SbTe (space group P-3m1), Sb 3d, reference: antimony, in space group 166 by r2SCAN → BE relative to E_F 528.66 eV, XPS chemical shift 0.46 eV, initial-state contribution to the core-level shift 0.30 eV, final-state contribution to the CLS 0.16 eV
211 MAX phase V2AlC, Al 2p, reference: aluminium, in space group 225 by r2SCAN → BE relative to E_F 72.10 eV, XPS chemical shift -0.60 eV, initial-state contribution to the core-level shift -0.87 eV, final-state contribution to the CLS 0.27 eV
Co3Ru (space group P-6m2), Ru 3d, reference: ruthenium, in space group 194 by r2SCAN → BE relative to E_F 279.74 eV, XPS chemical shift -0.26 eV, initial-state contribution to the core-level shift -0.24 eV, final-state contribution to the CLS -0.02 eV
NbPd2 (space group Immm), Pd 3d, reference: palladium, in space group 225 by r2SCAN → BE relative to E_F 336.38 eV, XPS chemical shift 1.30 eV, initial-state contribution to the core-level shift 0.80 eV, final-state contribution to the CLS 0.50 eV
TiAs (space group P63/mmc), Ti 2p, reference: titanium, in space group 194 by r2SCAN → BE relative to E_F 454.38 eV, XPS chemical shift 0.58 eV, initial-state contribution to the core-level shift 0.77 eV, final-state contribution to the CLS -0.20 eV
YAuSi (space group P63/mmc), Y 3d5/2 by HSE06 → BE relative to E_F 155.58 eV
D011 NiAl3, Ni 2p, reference: NiAl, in space group 221 by r2SCAN → BE relative to E_F 853.47 eV, XPS chemical shift 0.67 eV, initial-state contribution to the core-level shift 0.56 eV, final-state contribution to the CLS 0.10 eV
BaV6O11 (space group Cmcm), V 2p, reference: vanadium, in space group 229 by r2SCAN → BE relative to E_F 512.56 eV, XPS chemical shift 0.46 eV, initial-state contribution to the core-level shift 1.09 eV, final-state contribution to the CLS -0.63 eV
IrIn3 (space group P42/mnm), Ir 4f7/2 by HSE06 → BE relative to E_F 59.74 eV
Y5Ge4 (space group Cmce), Ge 3d, reference: germanium, in space group 227 by r2SCAN → BE relative to E_F 27.87 eV, XPS chemical shift -1.49 eV, initial-state contribution to the core-level shift -1.24 eV, final-state contribution to the CLS -0.24 eV
Pt2Si3 (space group P63/mmc), Pt 4f7/2 by HSE06 → BE relative to E_F 71.95 eV
Ti2S (space group Pnnm), Ti 2p, reference: titanium, in space group 194 by r2SCAN → BE relative to E_F 453.70 eV, XPS chemical shift -0.10 eV, initial-state contribution to the core-level shift -0.11 eV, final-state contribution to the CLS 0.01 eV
TiRu7O16 (space group Immm), Ti 2p, reference: titanium, in space group 194 by r2SCAN → BE relative to E_F 455.40 eV, XPS chemical shift 1.60 eV, initial-state contribution to the core-level shift 1.44 eV, final-state contribution to the CLS 0.16 eV
SnNb3S6 (space group P6322), Sn 3d, reference: white tin, in space group 141 by r2SCAN → BE relative to E_F 485.76 eV, XPS chemical shift 0.86 eV, initial-state contribution to the core-level shift 0.26 eV, final-state contribution to the CLS 0.61 eV
Sc2RuIn (space group P4/mmm), Ru 3d core level, reference: ruthenium, in space group 194 by r2SCAN → BE relative to E_F 279.29 eV, XPS chemical shift -0.71 eV, initial-state contribution to the core-level shift -0.96 eV, final-state contribution to the CLS 0.25 eV
LaPdGa6 (space group P4/mmm), Pd 3d5/2 by HSE06 → BE relative to E_F 335.04 eV
rock-salt ScAs, Sc 2p, reference: scandium, in space group 194 by r2SCAN → BE relative to E_F 399.40 eV, XPS chemical shift 1.10 eV, initial-state contribution to the core-level shift 0.42 eV, final-state contribution to the CLS 0.69 eV
C49 TiSi2, Ti 2p3/2 by HSE06 → BE relative to E_F 453.88 eV
Sc2MgGa2 (space group P4/mbm), Mg 2p3/2 by HSE06 → BE relative to E_F 49.06 eV
A15 Ta3Sn, Sn 3d5/2 by HSE06 → BE relative to E_F 481.77 eV
orthorhombic PdSe2, Pd 3d, reference: palladium, in space group 225 by r2SCAN → BE relative to E_F 336.63 eV, XPS chemical shift 1.55 eV, initial-state contribution to the core-level shift 0.99 eV, final-state contribution to the CLS 0.56 eV
CuAl2-type Ta2Ni, Ni 2p, reference: NiAl, in space group 221 by r2SCAN → BE relative to E_F 853.25 eV, XPS chemical shift 0.45 eV, initial-state contribution to the core-level shift 0.69 eV, final-state contribution to the CLS -0.24 eV
Ti3AlC4 (space group Pm-3m), Al 2p3/2 by HSE06 → BE relative to E_F 71.93 eV
Cu15Si4 (space group I-43d), Si 2p, reference: silicon, in space group 227 by r2SCAN → BE relative to E_F 99.51 eV, XPS chemical shift 0.72 eV, initial-state contribution to the core-level shift 1.07 eV, final-state contribution to the CLS -0.35 eV